r2SCAN meta-GGA run on interstitial Mn in p-OSG (SiCOH), CH3/Si = 2/3, charge +2, mean over cells' lowest sites (remark: this method missed its lab check; the glass is a bond-switching model) finished: minimum interatomic distance to Mn = 2.15 Å
HSE06-D3(BJ)//r²SCAN+rVV10 run on hydroxylated wurtzite ZnO(0001), with 5.6 bridging OH per nm², reaction OH* + H2O2 → OOH* + H2O (surface group's replacement), 1.08 nm² cell (remark: not checked against measurements; the polar slab has an unscreened field; the product isn't quite the equation's) finished: ΔE_rxn from the separated reactants to the separated products = -0.68 eV, reaction energy from separated reactants to adsorbed products, before desorption = -1.61 eV, E_des of the gaseous product = 0.93 eV
r²SCAN+rVV10 on rev-vdW-DF2 geometries run on clean tetragonal W2N(001) with the β-Mo2N structure, ordered monolayer of the phosphonic acid C8H19O3P (R-PO(OH)2 → RPO3H* + ½ H2, R = octyl), 3.64 molecules per nm², 2 per cell (remark: this kind of calculation missed its lab check; such changes were mostly too negative) finished: work function difference (coated minus uncoated) = -1.96 eV
DD-r²SCAN run on 4H-SiC, C-site vacancy neighboring a F-on-C substitution (V_C–F_C), on the quasi-cubic site of C and the quasi-cubic site of C, net spin 0 μB at charge +1 and 1 μB at charge 0, in a metastable form at charge +1 finished: donor level (+1/0) above Ev = 2.10 eV, donor level (+1/0) below Ec = 1.40 eV
LAK on r²SCAN geometries run on bulk AlN (P63mc) in which tin occupies 2.78% of the aluminum positions (impurity density 1.3×10²¹ cm⁻³), periodic array of neutral dopants, at the undoped r2SCAN lattice, no spin-orbit coupling (remark: not checked against measurements) finished: net magnetisation per impurity atom = 1 Bohr magnetons, μ(Sn) = 0.19 Bohr magnetons, spin moment on the atoms adjacent to Sn = 0.47 Bohr magnetons
LC-ωPBE-D3(BJ)/SMD//B3LYP-D4 run on aqueous cleavage of the Zn-O bond of Zn(OH)(H2O)2-OZn(OH)(H2O)2 (a cluster model of an oxide of In, Ga, Zn or Sn, such as IGZO or ITO) by two HF, 3 further explicit waters, etchant at 1 mol/L, its parts already together, a path on which the metal first binds the new group (remark: this method missed its lab check; in ωB97M-V/SMD it lies below a neighboring minimum, so is no barrier from that side; includes the metal's uptake of water; the metal may hold too few waters; forms with a further bridge, which can be much lower, were left out) finished: Gibbs free energy of the fourth transition state (Zn-O bond cleavage) relative to the separated reactants at 25 °C = -28.6 kJ mol⁻¹
r²SCAN on r²SCAN+rVV10 geometries run on bare Al(111) surface, surface Al atom (bonded to 8 Al, and to O of the adsorbate; 0.2 Å above the adsorbate-free surface's top heavy atom) beside intact adsorbed HCOOH, coverage 0.91 per nm² finished: atoms-in-molecules (AIM) charge on Al in the ground state = 0.53 e, Q_Bader of Al (final state, incl. core-hole charge) = -0.73 e
r²SCAN+rVV10 run on bare AlN(10-10) slab, etch step CCl4(g) → CCl3 (on 2 Al) + Cl (on 1 Al), where the CCl3 is held only through its Cl, with no bond from its C to the surface (CCl4 breaking its C-Cl bond), 0.93 nm² cell (remark: not checked against measurements) finished: E_ads = E(surface + reactant) − E(surface) − E(reactant) = -0.97 eV
CCSD(T)//ωB97X-D3(BJ) run on the gas-phase dissociative ionization e⁻ + SeCl(NHtBu) → SeCl⁺ + NHtBu + 2 e⁻ (remark: not checked against measurements) finished: thermodynamic threshold (T = 0 K) = 11.91 eV
detailed balance with unit sticking on r²SCAN+rVV10//rev-vdW-DF2 run on cyclo-CH2CH2CH2CH2CH2/Ti5Si3(0001) (Si/Ti termination) (remark: the same calculation in rev-vdW-DF2 missed its lab check on binding energies; run without spin, with rev-vdW-DF2's change with spin added; the program warned about an electronic state) finished: log10(k_des/s⁻¹) at 200 °C = 9.7, log10(k_des/s⁻¹) at 300 °C = 11.0, log10(k_des/s⁻¹) at 400 °C = 11.9
r²SCAN+rVV10 run on a Ge dangling bond (backed by three Ge) near the interface of GeO2 on Ge(001), 1.5 Å into the Ge from interface 2, total charge 0, reaction: Ge• + H2O → Ge-OH + H (remark: one path at one site in one model; not checked against measurements) finished: initial-state energy, EIS, with the lone neutral dangling bond and H2O in the gas phase as the energy zero = -0.41 eV
rev-vdW-DF2 run on reaction Zr(N(CH3)2)3(Cp)* → Zr(cyclo[CCHCHCHCH])(N(CH3)2)3* + H* on Si-terminated ZrSi2(021) (axes c < a < b) finished: length of the breaking C-H bond in the transition state = 1.48 Å, magnitude of the imaginary frequency at the transition state in the rigid-slab approximation = 299 1/cm, total net Bader charge of the adsorbed species in the TS geometry = -1.08 e, zero-point energy correction to the forward activation energy = -0.11 eV